Calculated properties

harmonic transition-state theory on r²SCAN+rVV10//rev-vdW-DF2 run on the reaction RhCl* → Rh* + Cl* on Rh(100) (remark: the same calculation in rev-vdW-DF2 missed its lab check on barriers) finished: decadic logarithm of the forward rate coefficient in s⁻¹ at 200 °C = 11.5, decadic logarithm of the forward rate coefficient in s⁻¹ at 300 °C = 11.7, decadic logarithm of the forward rate coefficient in s⁻¹ at 400 °C = 11.7, log10 of the reverse rate constant in s⁻¹ at 300 °C, per site at unit coverages = 8.7
harmonic transition-state theory on r²SCAN+rVV10//rev-vdW-DF2 run on the reaction Ru(acac)2(CO)2* → Ru(acac)2(CO)* + CO* on Ru(10-15) precovered with 5.9 CO per nm², 1.69 nm² cell, acac: acetylacetonate (remark: the same calculation in rev-vdW-DF2 missed its lab check on clean surfaces' barriers; may be too fast, as any rise to the separated fragments isn't counted) finished: decadic logarithm of the forward rate coefficient in s⁻¹ at 200 °C = 12.6, decadic logarithm of the forward rate coefficient in s⁻¹ at 300 °C = 12.7, decadic logarithm of the forward rate coefficient in s⁻¹ at 400 °C = 12.7
harmonic transition-state theory on r²SCAN+rVV10//rev-vdW-DF2 run on surface step Ir(CH2CHCH2)3* + H* → Ir(CH2CHCH2)2* + CH3CHCH2* on an Ir(211) slab carrying 5.5 preadsorbed H atoms per nm², cell cross-section 1.82 nm^2 (remark: the same calculation in rev-vdW-DF2 missed its lab check on clean surfaces' barriers; only an estimate, as no saddle converged; may be too fast, as any rise to the separated fragments isn't counted) finished: log10 k_fwd (s⁻¹ per site, unit coverages) at 200 °C = 0.6, log10 k_fwd (s⁻¹ per site, unit coverages) at 300 °C = 2.7, log10 k_fwd (s⁻¹ per site, unit coverages) at 400 °C = 4.2